Crystal; Case; Theory; Remark; Shortest distance from the molecule's H to the surface's O [Å]; Height of the precursor Ru atom above the topmost heavy atom of the undisturbed layer [Å]; Bader net charge of the adsorbate [e]
a-SiO2 (4.1 OH/nm²); "bis(ethylcyclopentadienyl)ruthenium adsorbed on a full inhibitor layer of (dimethylamino)trimethylsilane (bound by SiMe3(NMe2) + H* → SiC3H9* + C2H7N; 2.8 per nm²), simulation cell cross-section 1.45 nm²"; r2SCAN+rVV10; "one patch of a glass that a learned potential made; the slab has a lower form"; 2.41; 1.5; 0.00